Calculated properties

- Y2Pt4SnSi3 [P-4m2]: r2SCAN electrons per atom (filled shells, Sn 5p) 2.7, band centre from the Fermi level (filled shells, Sn 5p) -4.42 eV, electrons per atom (filled shells, Si 3p) 2.9, band centre from the Fermi level (filled shells, Si 3p) -4.28 eV
- tetragonal AlAu3Ca2Zn4 [P-4m2]: r2SCAN electrons per atom (filled shells, Au 5d) 9.8, band centre from the Fermi level (filled shells, Au 5d) -5.06 eV, electrons per atom (filled shells, Zn 3d) 10, band centre from the Fermi level (filled shells, Zn 3d) -7.60 eV, electrons per atom (filled shells, Al 3p) 3.1, band centre from the Fermi level (filled shells, Al 3p) -2.95 eV